Simulation summary

GW (G0W0@PBE) predicts that Ga2In3Sc3N8 (Cm) has a calculated maximum bandgap in the neighbourhood of the Fermi energy of 1.768 eV and a calculated HOMO-LUMO energy gap ΔEHL of 1.768 eV.

r2SCAN+D3(BJ)+SOC predicts that a (010) slab of PdPtLa2Mg4 (Amm2) (6.4 Å thick film) (remark: doubtful: it includes the strain energy of another functional's geometry) has an E_surf of 1.2 J/m2.

DFT-PBEsol predicts that a (100) slab of RuMnScSi2 (I-4m2) (7.7 Å thick film) has an E_surf of 2.3 J/m2.

HISS predicts that Pb2Sr2NaB3N6 (Fmmm) has an electron effective mass m* of 0.44 m_e.